Calculated properties

1. Q³ α-cristobalite SiO₂(101) surface (4.9 SiOH nm⁻²), gain peak (mostly the O-H stretch of hydrogen-bonded OH bonded to Si; the higher in wavenumber of 2 such) in the infrared difference spectrum (after less before, reacting groups only, field normal to the surface, 20 cm-1 line width) of the step O-H* + SiMe3(OEt) → O-SiMe2(OEt)* + CH4, lateral cell size 1.6 nm²: r2SCAN+rVV10 (remark: such values missed their lab check in r2SCAN+rVV10; the product may have lower forms) ω_harm 3558 cm-1